First-principles data

formula & space group & case & functional & energy of formation [eV per atom] \\
\hline
orthorhombic ZnCdSrF$_{6}$ & Cmcm & - & DFT (r2SCAN) & -3.06 \\
trigonal Pb$_{2}$Ag$_{2}$LuLa & P3m1 & - & DFT (r2SCAN) & -0.50 \\
orthorhombic W$_{3}$B$_{2}$ & Cmmm & without spin polarization & DFT (r2SCAN) & -0.28 \\
orthorhombic PdNa$_{2}$As$_{2}$ & Cmcm & - & r2SCAN+rVV10 & -0.50 \\
1201-type CuSr$_{2}$TlO$_{5}$ & - & - & DFT (r2SCAN) & -1.80 \\
BaLa2PdO5 & P4/mbm & - & DFT (r2SCAN) & -2.90 \\
monoclinic InSbO$_{4}$ (indium antimonate) & P2/c & - & optB86b-vdW & -1.61 \\
orthorhombic Cd$_{2}$GeO$_{4}$ (cadmium orthogermanate) & Pna2$_{1}$ & - & DFT (r2SCAN) & -1.54 \\
monoclinic TiBiO$_{3}$Cl & C2/m & - & r2SCAN+rVV10 & -2.40 \\
orthorhombic AlCuSeS & Pmc2$_{1}$ & - & r2SCAN+rVV10 & -0.84 \\
LuYAl2O6 & R3 & - & DFT (r2SCAN) & -3.58 \\
tetragonal Zr$_{2}$BaTeSe$_{3}$ & I4/mmm & - & r2SCAN+rVV10 & -1.69 \\
orthorhombic Pd$_{2}$BaSi & Pmmn & - & DFT (PBEsol) & -0.73 \\
HgTiTe2 & P63/mmc & - & DFT (r2SCAN) & -0.60 \\
orthorhombic Te$_{2}$SO$_{7}$ & Pmn2$_{1}$ & - & r2SCAN+D4 & -1.25 \\
trigonal Li$_{2}$Hf$_{5}$C$_{2}$N$_{10}$ & P$\bar{3}$m1 & - & DFT (r2SCAN) & -1.33 \\